Computed values

* 4H-silicon carbide, silver-for-silicon substitution (Ag_Si) (site 1 of 2), x_Ag = 2.78%: MS2 (remark: doubtful: the moment doesn't fit the electron count, so bands are partly filled on this k-mesh) total spin magnetic moment of the cell 1.217 μB, largest local magnetic moment (spin contribution) 0.178 μB
* Sc12FeAl3 (space group No. 123), manganese-for-scandium substitution (Mn_Sc) (site 2 of 5), sublattice concentration 1/24: r²SCAN (remark: doubtful) total spin magnetic moment of the cell 0.090 μB